Simulation summary

HSE06 gives the (110) facet of Zr-Au-Ga compound ZrAu2Ga (space group No. 225) (4.6 Å film) (remark: doubtful: it includes the strain energy of another functional's geometry) a γ_surf of 1.08 J m-2. r2SCAN+SOC gives the (11-20) facet of Ag-Pd-Sn compound Ag2PdSn (space group No. 187) (4.5 Å film) (remark: doubtful: it includes the strain energy of another functional's geometry) a γ_surf of 0.75 J m-2. HSE06 gives the (100) facet of Ti-Ta compound Ti8Ta (space group No. 139) (8.7 Å film) (remark: doubtful: it includes the strain energy of another functional's geometry) a γ_surf of 1.99 J m-2. HSE06 gives the (11-20) surface of Y3C (space group R-3m) (3.5 Å film) (remark: doubtful: it includes the strain energy of another functional's geometry) a γ_surf of 1.01 J m-2. EAM (force field) predicts that the (100) surface of TaPd2Cu (space group I4/mmm) (3.8 Å film) has a γ_surf of 1.76 J m-2. r2SCAN+rVV10 predicts that the (10-10) facet of nickel zinc germanide Ni2Zn2Ge (space group No. 164) (3.4 Å film) (remark: doubtful: it includes the strain energy of another functional's geometry) has a γ_surf of 1.99 J m-2. r2SCAN+SOC predicts that the (001) facet of Sc-Au-Ga compound Sc3Au2Ga4 (space group No. 12) (7.3 Å film) (remark: doubtful: it includes the strain energy of another functional's geometry) has a γ_surf of 1.16 J m-2. r2SCAN gives the (100) surface of Fe4CoPt3 (space group I4/mmm) (3.8 Å film) a γ_surf of 2.24 J m-2. PBEsol predicts that the (001) surface of LaZnAl (space group C2/m) (10.9 Å film) has a γ_surf of 0.88 J m-2. HSE12s predicts that the (111) surface of Pd6Ag2B (space group Fm-3m) (18.5 Å film) (remark: doubtful: it includes the strain energy of another functional's geometry) has a γ_surf of 1.04 J m-2. LDA gives the rhombohedral Ni3Se2(10-10) surface (space group No. 155) (8.6 Å film) (remark: doubtful: it includes the strain energy of another functional's geometry) a γ_surf of 1.21 J m-2. mBEEF gives the (100) surface of LaPt3Sb (space group I4mm) (12.5 Å film) (remark: doubtful: it includes the strain energy of another functional's geometry) a γ_surf of 0.98 J m-2.